First-principles data

compound  symmetry  system  functional  remark  result
orthorhombic Au5Ca6Pd  Cmmm  (010) facet, 15.1 Å thick film  HISS  -  computed bandgap energy 0.00 eV
tetragonal GeSi2Sn3  I-4m2  neutral vacant tin site (VSn) (next to 2 Ge and 2 Si), 30-atom cell, chemical potentials of the pure elements  SCAN+rVV10  doubtful: it includes the strain energy of another functional's geometry  energy of formation 3.35 eV
monoclinic HfS4Sb  C2/m  sheet, layer count 1  rVV10  -  DOS within ~0.2 eV of E_F 0.345 states/eV per atom
A15 Fe  Pm-3n  neutral vacancy (VFe) (12-fold site), 32-atom cell, chemical potentials of the pure elements  SevenNet-l3i5 (machine-learned potential)  -  energy of formation 1.60 eV
orthorhombic Ag3Cd2Pd4  Immm  -  DFT (r2SCAN)  -  average distance between Cd and its 12 nearest neighbours 2.882 angstrom
chalcopyrite In0.5Ga0.5Sb  -  (110) facet, 6.7 Å thick film  DFT (PBEsol)  -  ionization potential (IP) 4.63 eV
trigonal C2Ca2Ni  P-3m1  -  rev-vdW-DF2  -  DOS within ~0.4 eV of E_F 0.527 states/eV per atom
orthorhombic BiSbSc8Se6  Cmmm  -  PET-OMat-S (machine-learned potential)  -  E_f -1.35 eV per atom
rhombohedral Al5Mo  R-3c  substitutional mercury on the aluminum site (HgAl) (next to 9 Al and 3 Mo), 1-in-40 replacement  GAM  -  DOS within ~0.4 eV of E_F 0.248 states/eV per atom
triclinic Cd4Hg2MgTe8Zn  P1  -  DFT (r2SCAN)  -  directionally averaged hole effective mass (harmonic mean) 0.183 m0; E_mix (ref. Cd2HgZnTe4 and Cd2HgMgTe4, both Cm) 0.678 meV per atom
CaNiP2Pd  -  (100) film, ≈8-Å-thick layer  DFT (PBEsol)  -  lattice parameter a 3.994 angstrom; unit-cell parameter b 9.469 angstrom; average nearest-neighbor distance ⟨d_NN⟩ 2.385 angstrom; thickness between the outermost atoms 6.157 angstrom
ZrTi4Mn  C2/m  -  DFT (LDA)  -  DOS within ~0.2 eV of E_F 0.929 states/eV per atom
hexagonal Pd2Sc3Zn3  P-62m  -  hybrid DFT (HSE06)  -  DOS within ~0.4 eV of E_F 0.513 states/eV per atom
orthorhombic CdPb2SeTe2  Imm2  (010) facet, 12.4 Å thick film  DFT (LDA)  doubtful: the gap is so narrow that the bands may be crossed or inverted  computed direct band gap 0.126 eV
tetragonal Ba2Zn  I4/mmm  substitutional silver on the zinc site (AgZn), 1-in-9 replacement  DFT (r2SCAN)  -  lattice parameter a 4.145 angstrom; cell length c 15.26 angstrom; average bond length at the dopant site (8 nearest neighbors) 3.508 angstrom; volumetric strain based on volume per atom 0.060 %
BaZnSe2  P42/m  (101) surface, 4.3 Å film  hybrid DFT (HSE06)  -  E_surf 0.32 J m-2
tetragonal CuNiZr4  I422  -  r2SCAN+SOC  -  DOS within ~0.4 eV of E_F 1.100 states/eV per atom
trigonal Al2Hf2Ni3Pd  P3m1  -  DFT (PBEsol)  -  elastic modulus C33 265.1 GPa; elastic modulus C44 62.61 GPa; Poisson's ratio (Hill) 0.325; polycrystalline P-wave velocity 5.127 km s⁻¹; transverse sound velocity v_t of the polycrystalline aggregate 2.611 km s⁻¹; Debye temperature from elastic constants 355.6 K
Mo5RuAl2  P-4m2  Cd substituting for Al, 1 in 8  DFT (r2SCAN)  -  DOS within ~0.4 eV of E_F 0.540 states/eV per atom
triclinic BaF12V2  P1  -  r2SCAN+rVV10  doubtful  directionally averaged hole effective mass (harmonic mean) 7.429 m0
tetragonal FeIr2Pt  I-4m2  substitutional manganese on the iron site (MnFe), 1-in-8 replacement  DFT (PBEsol)  -  DOS within ~0.4 eV of E_F 1.054 states/eV per atom; spin polarization ratio near the Fermi energy -5.77 %; total spin magnetic moment of the cell 24.24 μ_B; largest single-site spin moment (m_max) 3.014 μ_B
trigonal ordered AlAs0.25Sb0.75  P3m1  neutral antimony on the arsenic site (SbAs), 72-atom cell, chemical potentials of the pure elements  MACE-MPA-0 (machine-learned potential)  -  energy of formation 0.43 eV
monoclinic F4MnZn  P2_1/c  (010) facet, 7.2 Å thick film  DFT (r2SCAN)  not the ground state  E_surf 0.64 J m-2
InGa2Al3P6  P-4m2  neutral Ga interstitial, 24-atom cell  EV93  doubtful  total spin magnetic moment of the cell 0.254 μ_B; largest single-site spin moment (m_max) 0.040 μ_B